Computed values

* AgBeO4V in I-4: PBEsol lowest zone-center optical phonon frequency (negative if imaginary) 68.30 cm-1, mean high-frequency relative permittivity 4.639, average lattice thermal conductivity at 300 K 3.082 W/mK, in-plane (⊥ c) lattice thermal conductivity at 300 K 3.362 W/mK, c-axis component of the lattice thermal conductivity tensor at 300 K 2.522 W/mK, mean κ_lat of the monoisotopic crystal at T = 300 K 3.086 W/mK
* ordered Zr0.5Ti0.5SeTe in P3m1, +0.5% strain applied along the [11-20] axis: r2SCAN+D3(BJ) lowest zone-center optical phonon frequency (negative if imaginary) 24.30 cm-1
* CdPb3Rh2 in Fmmm: r2SCAN lowest zone-center optical phonon frequency (negative if imaginary) -48.94 cm-1
* Cu2O4Si in I-42d: r2SCAN (remark: doubtful) lowest zone-center optical phonon frequency (negative if imaginary) 33.54 cm-1